DFT results

| crystal | functional | remark | result |
|---|---|---|---|
| hexagonal LaCu₂(0001)/trigonal Ge₂Sb₂Te₅(0001) contact | r²SCAN+rVV10 with HSE06 band edges | this method failed a lab check: a barrier's change between two metals on one substrate | ΦBn -0.23 eV; ΦBp 0.56 eV |
| Pm-3m FeNi3(110) on Cc Cu2SiS3(010) | r²SCAN+rVV10 | this method failed a lab check: work of separation | work of separation (WoS) 2.50 J/m² |
| amorphous Al₂O₃ with a crystalline Ni₃Ir metal gate, with 4.5 interfacial O atoms per nm² | r²SCAN with HSE06 band edges | a learned potential made the glass; doubtful | ΦBp 2.451 eV |
| CuAu(101) on BeO(10−10) (wurtzite structure) | r²SCAN+rVV10 | - | interfacial spacing d 2.68 angstrom |